| Formula | Space group | Case | Method | Remark | Result |
|---|---|---|---|---|---|
| KCaHgSb | #215 | - | DFT (PBEsol) | - | orientationally averaged effective hole mass (harmonic average) 0.338 m₀; isotropic shear modulus μ (Hill approximation) 19.16 GPa; Hill-averaged Young's modulus 46.63 GPa; elastic stiffness constant C11 52.74 GPa; elastic stiffness constant C12 14.79 GPa |
| Al7P4Sb3 | R3 | - | r2SCAN meta-GGA | - | orientationally averaged effective hole mass (harmonic average) 0.334 m₀ |
| Sr3HfSnO7 | #107 | - | r2SCAN meta-GGA | - | orientationally averaged effective hole mass (harmonic average) 1.380 m₀ |
| PbGeSi4N8 | #6 | - | DFT (PBEsol) | doubtful | orientationally averaged effective hole mass (harmonic average) 1.702 m₀ |
| Ag3SO4F | #215 | -1.2% (001) biaxial strain | DFT (PBEsol) | - | orientationally averaged effective hole mass (harmonic average) 1.318 m₀; strain energy per atom 0.408 meV atom⁻¹; direction-averaged in-plane stress σ_ip (positive for tension) -0.366 GPa |
| ZnBe4SeTe4 | #44 | - | DFT (PBEsol) | - | orientationally averaged effective hole mass (harmonic average) 0.304 m₀ |
| InGaS2 | #156 | - | DFT-LDA | - | orientationally averaged effective hole mass (harmonic average) 0.351 m₀ |
| Ag2AlGaSe4 | I-4 | +1.6% biaxial strain in the (001) plane, other dimensions held | DFT (PBEsol) | - | orientationally averaged effective hole mass (harmonic average) 0.205 m₀; strain energy per atom 4.783 meV atom⁻¹; direction-averaged in-plane stress σ_ip (positive for tension) 1.986 GPa |
| LaYSiN2O2 | #156 | - | DFT (PBEsol) | - | orientationally averaged effective hole mass (harmonic average) 1.744 m₀ |
| C22F14 | #12 | - | r2SCAN+D3(BJ) | doubtful | orientationally averaged effective hole mass (harmonic average) 1.153 m₀ |
| LiAgSO4 | I-4 | - | DFT (PBEsol) | doubtful | orientationally averaged effective hole mass (harmonic average) 8.233 m₀ |
| In2Al3As4P | #119 | - | r2SCAN meta-GGA | - | orientationally averaged effective hole mass (harmonic average) 0.218 m₀ |
| K2Li2HfS4 | #12 | [010]–[001] shear strain: +2.25% | GAM | doubtful | orientationally averaged effective hole mass (harmonic average) 0.839 m₀ |
| LiH3NBr | #4 | - | DFT (PBEsol) | - | orientationally averaged effective hole mass (harmonic average) 1.393 m₀ |
| HfTa3O6 | #148 | - | DFT (PBEsol) | - | orientationally averaged effective hole mass (harmonic average) 2.659 m₀ |
| ZnTa2O6 | #5 | -2.4% (001) biaxial strain | r2SCAN meta-GGA | doubtful | orientationally averaged effective hole mass (harmonic average) 1.805 m₀ |
| o-HfO2 | #29 | -2.25% axial strain in the [001] direction | HLE16 | - | orientationally averaged effective hole mass (harmonic average) 2.087 m₀ |
| Mg2HgZnS4 | #121 | [100]–[001] shear strain: +2.25% | r2SCAN meta-GGA | - | orientationally averaged effective hole mass (harmonic average) 0.498 m₀; strain energy per atom 1.150 meV atom⁻¹; σ_shear 0.726 GPa |
| Pb4SnSeTe4 | #139 | - | DFT-LDA | - | orientationally averaged effective hole mass (harmonic average) 0.103 m₀ |
| HfPtS4 | #1 | under an applied pressure of 3 GPa | DFT-LDA | - | orientationally averaged effective hole mass (harmonic average) 0.847 m₀ |
| Cs3TaO2S2 | #44 | - | vdW-DF3-opt1 | doubtful | orientationally averaged effective hole mass (harmonic average) 2.818 m₀ |
| LaHfPO6 | #149 | constrained to the LaHfSbO6 lattice | HSE06 hybrid DFT | doubtful | orientationally averaged effective hole mass (harmonic average) 3.547 m₀ |
| Na2Ga2SeTe3 | #42 | +2.4% (010) biaxial strain | DFT (PBEsol) | - | orientationally averaged effective hole mass (harmonic average) 0.495 m₀; strain energy per atom 5.427 meV atom⁻¹; direction-averaged in-plane stress σ_ip (positive for tension) 1.421 GPa |
| V2O5 | I4/mmm | - | DFT (PBEsol) | doubtful: the gap is so narrow that the bands may be inverted | orientationally averaged effective hole mass (harmonic average) 1.811 m₀ |